Calculated properties

formula; system; functional; remark; quadrupole coupling C_Q of ²H [MHz]; field-gradient asymmetry η
amorphous In-Ga-Zn oxide (In:Ga:Zn = 3:2:1); "H atom (neighbours Zn at 1.70 Å (which has 4 O), Zn at 1.82 Å (5 O); nearest O at 2.56 and 2.63 Å) at interstitial H (charge -1; as H on metal; nearest metals Zn at 1.7 Å, Zn at 1.8 Å, Ga at 3.1 Å, Zn at 3.1 Å and Ga at 3.2 Å)"; r2SCAN; "such values missed their lab check, which had only other elements; a learned potential made the glass; usually not the lowest form at this charge"; 0.059; 0.13
amorphous Ga-Zn oxide (Ga:Zn = 1:5); "H atom (of a hydroxyl; nearest O at 0.968 and 3.02 Å; its O has Zn at 2.02 Å (which has 4 O), Zn at 2.10 Å (4 O), Zn at 2.10 Å (4 O)) at an O vacancy holding two H (charge +2; as one H on metal and a hydroxyl; the missing O was bonded to 1 Ga and 3 Zn; nearest metals Ga at 1.8 Å, Zn at 1.9 Å, Zn at 2.5 Å, Ga at 3.2 Å and Zn at 3.2 Å)"; HSE06 on r²SCAN geometries; "such values missed their lab check, which had only other elements; a learned potential made the glass"; 0.302; 0.02
amorphous In-Zn oxide (In:Zn = 1:2); "H atom (of a hydroxyl; nearest O at 0.987 and 1.75 Å; its O has Zn at 1.99 Å (which has 4 O), Zn at 2.00 Å (4 O), Zn at 2.15 Å (4 O)) at interstitial H (charge +1; as a hydroxyl; nearest metals Zn at 2.3 Å, Zn at 2.5 Å, Zn at 2.5 Å, In at 2.6 Å and Zn at 2.7 Å)"; r2SCAN; "such values missed their lab check, which had only other elements; a learned potential made the glass"; 0.225; 0.04
In-Ga-Zn oxide (amorphous, 2:3:1 metal atomic ratio); "H atom (neighbours In at 1.72 Å (which has 3 O), Ga at 2.01 Å (3 O); nearest O at 2.48 and 2.67 Å) at an O vacancy holding two H (charge 0; as two H on metals; the missing O was bonded to 2 In and 1 Ga; nearest metals Ga at 1.8 Å, In at 2.1 Å, In at 2.5 Å, Ga at 3.0 Å and Zn at 3.0 Å)"; HSE06 on r²SCAN geometries; "such values missed their lab check, which had only other elements; a learned potential made the glass"; 0.079; 0.10
In-Ga-Zn oxide (amorphous, 1:3:6 metal atomic ratio); "H atom (of a hydroxyl; nearest O at 0.989 and 1.76 Å; its O has Zn at 2.02 Å (which has 4 O), Zn at 2.08 Å (4 O), In at 2.46 Å (5 O)) at interstitial H (charge +1; as a hydroxyl; nearest metals Zn at 2.2 Å, Zn at 2.4 Å, Ga at 2.4 Å, In at 2.7 Å and Zn at 2.8 Å)"; HSE06 on r²SCAN geometries; "such values missed their lab check, which had only other elements; a learned potential made the glass"; 0.225; 0.04
In-Ga-Zn oxide (amorphous, 2:1:1 metal atomic ratio); "H atom (neighbours In at 1.87 Å (which has 5 O), In at 2.06 Å (4 O); nearest O at 2.58 and 2.61 Å) at an O vacancy holding one H (charge -1; as H on metal; the missing O was bonded to 3 In and 1 Zn; nearest metals In at 1.8 Å, In at 2.1 Å, Zn at 2.2 Å, In at 2.3 Å and Ga at 3.2 Å)"; r2SCAN; "such values missed their lab check, which had only other elements; a learned potential made the glass; it may ionize in a larger cell; metals trap two of the electrons, and in HSE06 such forms are almost never as stable as charge +1"; 0.038; 0.46
amorphous indium gallium oxide with an atomic In:Ga ratio of 1:5; "H atom (of a hydroxyl; nearest O at 0.969 and 2.23 Å; its O has Ga at 1.95 Å (which has 5 O), In at 2.20 Å (6 O)) at interstitial H (charge -1; as a hydroxyl; nearest metals Ga at 2.5 Å, In at 2.7 Å, Ga at 2.7 Å, Ga at 2.9 Å and Ga at 2.9 Å)"; r2SCAN; "such values missed their lab check, which had only other elements; a learned potential made the glass; metals trap two of the electrons, and in HSE06 such forms are almost never as stable as charge +1"; 0.281; 0.08
amorphous indium gallium oxide with an atomic In:Ga ratio of 2:1; "H atom (neighbours In at 1.79 Å (which has 5 O), In at 1.80 Å (5 O); nearest O at 2.39 and 2.53 Å) at interstitial H (charge -1; as H on metal; nearest metals In at 1.8 Å, In at 1.8 Å, Ga at 3.0 Å, Ga at 3.1 Å and In at 3.3 Å)"; HSE06 on r²SCAN geometries; "such values missed their lab check, which had only other elements; a learned potential made the glass; usually not the lowest form at this charge"; 0.090; 0.15